Formula & Case & Theory & Remark & Result \\
\hline
the transition state of the gas-phase oxidative addition Ru(C6H6) + HI → RuH(C6H6)I & triplet path & ωB97X-D3(BJ) & - & imaginary frequency magnitude 563 cm-1; sum of Hirshfeld charges on the atoms of the first reactant -0.12 e; summed atomic spin populations Σρ_spin of the reactant 1 fragment 1.81 \\
gas-phase dissociative ionization e⁻ + c-C4HF7 → c-C4F7 + H⁺ + 2 e⁻ & parent molecule: heptafluorocyclobutane & B2GP-PLYP-D3(BJ)//ωB97X-D3(BJ) & this method's mean absolute error is over its lab check's limit & thermodynamic threshold energy at 0 K 17.73 eV \\